SiGe (F-43m) with O on 3.12% of the Ge sites (7.3×10²⁰ cm⁻³), ordered alloy, periodic array of neutral dopants, at the undoped r2SCAN lattice, site symmetry mm2, no spin-orbit coupling
functional: TASK on r2SCAN geometries
remark: not checked against measurements
shift on doping of the fourth-lowest level into which the valence band edge splits: 0.793 eV
spectral weight of the fourth-lowest level into which the valence band edge splits: 13 %

Zn2SnO4 (P4122) with Ce on 12.5% of the Zn sites (3.1×10²¹ cm⁻³), periodic array of neutral dopants, site beside 4 O, at the undoped r2SCAN lattice, no spin-orbit coupling
functional: r2SCAN
remark: not checked against measurements
shift on doping of the fourth-lowest level into which the valence band edge splits (majority spin): -0.045 eV
spectral weight of the fourth-lowest level into which the valence band edge splits (majority spin): 11 %
shift on doping of the fifth-lowest level into which the valence band edge splits (majority spin): 0.016 eV
spectral weight of the fifth-lowest level into which the valence band edge splits (majority spin): 40 %